Calculated properties

| Compound | Symmetry | System | Functional | Remark | Result | measured |
|---|---|---|---|---|---|---|
| Sn<sub>2</sub>GeSe<sub>6</sub> | P-3m1 | - | DFT-LDA | - | volume 23.2 Å³ per atom | - |
| C<sub>14</sub>H<sub>4</sub>Se<sub>12</sub> | P-1 | - | HSE06+D3(BJ) | - | calculated smallest direct gap 1.787 eV; hole mass (harmonic mean over directions) 1.278 m_e | - |
| GaAl<sub>5</sub>N<sub>5</sub>Sb | P3m1 | - | r2SCAN+rVV10 | - | volume 13.1 Å³ per atom | - |
| Y<sub>2</sub>ZrC<sub>3</sub> | P-3m1 | - | optB86b-vdW | - | density of states within about 0.2 eV of the Fermi level 0.626 states/eV per atom | - |
| Ti<sub>2</sub>V<sub>2</sub>C<sub>3</sub> | R3m | - | MACE-MPA-0 (machine-learned potential) | - | bulk modulus 224 GPa | - |
| CsBrF<sub>2</sub> | P6<sub>3</sub>/mmc | - | WC | - | hole mass (harmonic mean over directions) 3.507 m_e | - |
| MgTiFe<sub>4</sub> | F-43m | - | DFT-LDA | - | longitudinal speed of sound in a polycrystal 6.893 km/s; transverse speed of sound in a polycrystal 3.805 km/s; elastic Debye temperature 553.3 K | - |
| CoGa<sub>2</sub>Al<sub>6</sub> | P-62m | - | r2SCAN meta-GGA | - | calculated band gap 0.00 eV | - |
| BeHgZn2S3Se | Cm | - | TASK | - | calculated band gap 2.22 eV | - |
| GaAlSe<sub>2</sub> | P-6m2 | -3% equibiaxial strain in (0001), other strain components zero | PBEsol+D3(BJ) | - | hole mass (harmonic mean over directions) 0.311 m_e; energy relative to the unstrained cell 18.71 meV/atom; mean in-plane stress, positive in tension -4.415 GPa | - |
| SPF<sub>3</sub> | Pnma | - | SevenNet-0+D3(BJ) (machine-learned potential) | doubtful: it relaxed to a cell whose proportions differ from the given one's by over 8% | bulk modulus 12 GPa | - |
| Sn<sub>2</sub>Ge<sub>2</sub>As<sub>3</sub>P | C2 | - | MACE-MPA-0 (machine-learned potential) | without LO-TO splitting | top optical phonon 258 cm⁻¹ | - |
| monoclinic Ga<sub>2</sub>S<sub>3</sub> | - | +3.38% [001]/[010] shear strain | HSE06 hybrid DFT | - | calculated smallest direct gap 2.980 eV; hole mass (harmonic mean over directions) 0.992 m_e; energy relative to the unstrained cell 2.406 meV/atom; shear stress 0.945 GPa | unstrained Ga2S3 (Cc): band gap = 3.2 eV |
| Ba<sub>3</sub>Mg<sub>2</sub>Cu<sub>2</sub>Sb<sub>4</sub> | P-3m1 | - | SevenNet-l3i5+D3(BJ) (machine-learned potential) | - | shear modulus (Hill average) 20.50 GPa; Young's modulus (Hill average) 53.39 GPa; elastic constant C11 79.93 GPa; elastic constant C12 38.45 GPa; elastic constant C13 28.82 GPa; elastic constant C33 60.05 GPa | - |
| CI<sub>4</sub> | I-42m | - | HSE06+D3 | - | volume 40.7 Å³ per atom | - |
| CaPdP | P6<sub>3</sub>/mmc | (10-10)-plane biaxial strain: -1% | SCAN | - | density of states within about 0.2 eV of the Fermi level 0.579 states/eV per atom | - |